DFT results

orthorhombic Ba3Ti2O7 [Fmm2, orthorhombic] | harmonic phonons in HSE06 (as a correction to r2SCAN's) | root-mean-square displacement of Ti along one axis at 298 K by HSE06: 0.067 Å | mean frequency of Ti's vibrations by HSE06: 310 cm⁻¹